crystal & space group & system & theory & result \\
\hline
HfZrNbN3 & I4mm & - & vdW-DF-cx & DOS within ~0.2 eV of E_F 0.351 states/eV per atom \\
Sr2RuSnO6 & I4/m & - & optB86b-vdW & DOS within ~0.2 eV of E_F 0.502 states/eV per atom; spin polarization P close to the Fermi level -99.55 %; maximum local spin moment 1.386 Bohr magnetons \\
AuAg3 & Pmmn & +2.4% uniaxial strain along [010], other dimensions held & PBE & DOS within ~0.2 eV of E_F 0.240 states/eV per atom \\
TiAlAs & Fdd2 & - & PBE & DOS within ~0.2 eV of E_F 0.356 states/eV per atom \\
SnCd2SeTe2 & Imm2 & - & PBE & DOS within ~0.2 eV of E_F 0.258 states/eV per atom \\
TiLi3 & Pm-3m & - & PBEsol & DOS within ~0.2 eV of E_F 1.800 states/eV per atom; average v_F 1.183 10⁵ m/s \\
BaPd2CSe & P4mm & under biaxial strain of +1% in the (100) plane & PBE & DOS within ~0.2 eV of E_F 0.365 states/eV per atom \\
WGeSi & I4mm & +3.38% shear strain between [100] and [001] & PBEsol & DOS within ~0.2 eV of E_F 0.171 states/eV per atom; average v_F 4.936 10⁵ m/s; ΔE vs. the undeformed cell 9.264 meV atom⁻¹; tangential stress 6.179 GPa \\